r²SCAN with semicore states gives a Zn atom (bonded to 4 O at 1.93 to 2.00 Å) in amorphous In-Ga-Zn-O (In:Ga:Zn = 4:2:3) (quenched, defect-free, sample ID 2) (remark: such values missed their lab check; a learned potential made the glass) a C_Q(⁶⁷Zn) of 15.5 MHz.